First-principles data

* sinoite (Si₂N₂O), Al–P complex (Al(Si)–P(Si)), ground-state configuration in each charge state: HSE06 (remark: not checked against measurements) formation energy relative to the unstrained crystal at -1.5% hydrostatic volume strain, defect charge 0 20 meV, formation energy relative to the unstrained crystal at +1.5% hydrostatic volume strain, defect charge 0 -25 meV, ΔE_form (-2% biaxial strain, (001) plane, q = 0) 48 meV, ΔE_form (+2% biaxial strain, (001) plane, q = 0) -92 meV, strain-induced shift in formation energy for charge state q = 0, uniaxial stress along [100], ε = -1% 21 meV, strain-induced shift in formation energy for charge state q = 0, uniaxial stress along [100], ε = +1% -24 meV
* diamond cubic Si, C–Zn complex (C(Si)–Zn(Si)), ground-state configuration in each charge state: HSE06 (remark: the spin is unsure) formation energy relative to the unstrained crystal at -1.5% hydrostatic volume strain, defect charge 0 -194 meV, formation energy relative to the unstrained crystal at +1.5% hydrostatic volume strain, defect charge 0 182 meV, E_f(ε) − E_f(0) for charge state q = 0, biaxial strain ε = -2% in the (001) plane, most favorable orientation -365 meV, E_f(ε) − E_f(0) for charge state q = 0, biaxial strain ε = +2% in the (001) plane, most favorable orientation 272 meV, change in defect formation energy at -1% strain under uniaxial stress along [110] for charge state 0, most favorable orientation -119 meV, change in defect formation energy at +1% strain under uniaxial stress along [110] for charge state 0, most favorable orientation 30 meV
* monoclinic Ga₂O₃, Ti–vacancy complex (Ti(Ga)–V(Ga)), ground-state configuration in each charge state: HSE06 (remark: the spin is unsure; the supercell may bias an open shell's anisotropy; not checked against measurements) ΔE^f (q = +1, EF = Ev, hydrostatic, ΔV/V0 = -1.5%) 0 meV, ΔE^f (q = +1, EF = Ev, hydrostatic, ΔV/V0 = +1.5%) -17 meV, formation energy at -2% (001) biaxial strain relative to the unstrained crystal, charge state +1, Fermi level at the valence band maximum -138 meV, formation energy at +2% (001) biaxial strain relative to the unstrained crystal, charge state +1, Fermi level at the valence band maximum 191 meV, strain-induced shift in formation energy for charge state q = +1 with EF at the valence band maximum, uniaxial stress along [100], ε = -1% 26 meV, strain-induced shift in formation energy for charge state q = +1 with EF at the valence band maximum, uniaxial stress along [100], ε = +1% -24 meV
* ordered Hf₀.₅Zr₀.₅O₂ in Pc, La–Sr complex (La(Zr)–Sr(Hf)), atomically ordered alloy, global-minimum geometry for each charge state q: HSE06 (remark: the pair may not be bound; not checked against measurements) ΔE^f (q = -3, EF = Ev, hydrostatic, ΔV/V0 = -1.5%) 627 meV, ΔE^f (q = -3, EF = Ev, hydrostatic, ΔV/V0 = +1.5%) -595 meV, formation energy at -2% (001) biaxial strain relative to the unstrained crystal, charge state -3, Fermi level at the valence band maximum 977 meV, formation energy at +2% (001) biaxial strain relative to the unstrained crystal, charge state -3, Fermi level at the valence band maximum -955 meV, strain-induced shift in formation energy for charge state q = -3 with EF at the valence band maximum, uniaxial stress along [100], ε = -1% 83 meV, strain-induced shift in formation energy for charge state q = -3 with EF at the valence band maximum, uniaxial stress along [100], ε = +1% -84 meV